Simulation summary

CuGa₂AsS₂ (space group I4̄m2, no. 119), point defect Ge_Ga, sublattice concentration 1/10 by DFT (PBEsol) → unit-cell parameter a 3.858 Å, unit cell dimension c 16.05 Å, mean distance between the dopant and its 4 nearest neighbours 2.452 Å, lattice volume change on a per-atom basis 0.854 %
AsP₃ (space group R3, no. 146) by r2SCAN meta-GGA → unit-cell parameter a 7.918 Å, unit cell dimension c 4.560 Å
MgCdSSe (space group Pmc21), As substituting for Se, 1 in 8 by HSE06 hybrid DFT → unit-cell parameter a 4.148 Å, unit-cell edge length b 7.302 Å, unit cell dimension c 6.835 Å, mean distance between the dopant and its 4 nearest neighbours 2.657 Å, lattice volume change on a per-atom basis 0.360 %
TiSn₃S₆Se₂ (space group P3m1, no. 156), point defect In_Sn (site 3 of 3), sublattice concentration 1/12 by r2SCAN+D3(BJ) → unit-cell parameter a 3.643 Å, unit cell dimension c 24.01 Å, mean distance between the dopant and its 6 nearest neighbours 2.661 Å, lattice volume change on a per-atom basis 0.070 %
Nb₂AlC MAX phase, point defect Pd_Al, sublattice concentration 1/8 by r2SCAN meta-GGA → unit-cell parameter a 3.112 Å, unit cell dimension c 13.95 Å, mean distance between the dopant and its 12 nearest neighbours 3.001 Å, lattice volume change on a per-atom basis 0.426 %
In₃Ga₄As₇ (space group R3, no. 146) by r2SCAN meta-GGA → unit-cell parameter a 10.94 Å, unit cell dimension c 10.15 Å
A15 Mo₃Si (space group Pm3̄n, no. 223), point defect La_Mo, sublattice concentration 1/24 by DFT (PBEsol) → unit-cell parameter a 4.905 Å, mean distance between the dopant and its 14 nearest neighbours 2.925 Å, lattice volume change on a per-atom basis 2.696 %
RuPtNi₂ (space group P4/mmm, no. 123), point defect Au_Pt, sublattice concentration 1/8 by r2SCAN meta-GGA → unit-cell parameter a 2.646 Å, unit cell dimension c 7.165 Å, mean distance between the dopant and its 12 nearest neighbours 2.662 Å, lattice volume change on a per-atom basis 0.479 %